DFT results

According to HISS, the (La_Hf–Zr_Hf) defect complex in m-HfO2 (M_tot = 2 μ_B at q = +1, M_tot = 1 μ_B at q = 0) has a mass-weighted displacement ΔQ between charge states +1 and 0 of 2.64 amu^½ Å and a maximum atomic displacement between charge states +1 and 0 of 0.28 Å. At the HISS level, W_i in sapphire (Al2O3) (M_tot = 1 μ_B at q = +1, M_tot = 0 μ_B at q = 0) shows a mass-weighted displacement ΔQ between charge states +1 and 0 of 1.01 amu^½ Å and a maximum atomic displacement between charge states +1 and 0 of 0.07 Å.